cubic CaSiO₃ perovskite (space group No. 221), Co(Ca), sublattice concentration 1/7 by HISS (remark: doubtful: the cell's symmetry or starting geometry may have kept it from a lower structure) -> theoretical maximum gap around the Fermi energy 5.182 eV, theoretical highest occupied to lowest unoccupied eigenvalue gap 5.182 eV